Calculated properties

Bi2S2Te (space group C2/m), -0.75% uniaxial strain along [100]; rev-vdW-DF2; lowest Γ-point phonon frequency excluding acoustic modes (imaginary reported as negative): 46.58 cm-1
Cs2PuCl6 (space group P-3m1); HISS; maximum local spin moment: 3.934 μ_B